Calculated properties

## AlGeSc (space group Cmcm), (001) slab, ScGe-terminated, with Al beneath and, on the other side, Al-terminated, with ScGe beneath
r2SCAN results
surface energy γ̄ (mean of top and bottom surfaces): 1.23 J m⁻²
mean direction-averaged surface stress (tensile positive): 1.8 N/m

## CaMg(AsO4)F (space group C2/c), Mo on As's site
r2SCAN with HSE06 band edges results
luminescence band width at 300 K for capture of a hole by the defect with charge 0: 0.88 eV

## arsenopyrite-type FeSSb, (100) slab, Sb-terminated, with Fe beneath
r2SCAN results
WF: 4.84 eV

## chalcopyrite cadmium tin arsenide (space group I-42d), Ho(Cd) defect, in the growth regime where the defect forms most readily
r2SCAN+rVV10 with HSE06 band edges results
E_form at the VBM (q = +1): 1.23 eV
E_form at the VBM (q = 0): 1.50 eV